compound, system, theory, remark, shortest pseudocubic lattice parameter [Å], second-longest pseudocubic lattice parameter [Å], largest pseudocubic lattice parameter [Å]
monoclinic (P21/c) Hf0.5Zr0.5O2 with Sc on 6.25% of the cation sites and compensating vacancies on 1.56% of the O sites, "clamped to the polar phase's (111) plane at 0% biaxial strain, in its own lowest orientation, one quasi-random Hf15Zr15Sc2O63 cell", LDA, not checked against measurements; the monoclinic phase is strongly distorted, 5.028, 5.129, 5.312